DFT results

| formula | case | theory | remark | stress-form piezoelectric constant (e33) [C m⁻²] | stress-form piezoelectric constant (e31) [C m⁻²] | stress-form piezoelectric constant (e15) [C m⁻²] | effective piezoelectric stress coefficient e31,f of a clamped film [C m⁻²] |
|---|---|---|---|---|---|---|---|
| wurtzite GaN with Ca on 4.17% of the cation sites and Ti on 4.17% of the cation sites | stress-free, one quasi-random Ga44Ca2Ti2N48 cell, single domain | HSE06 | not checked against measurements | 0.85 | -0.39 | -0.28 | -0.64 |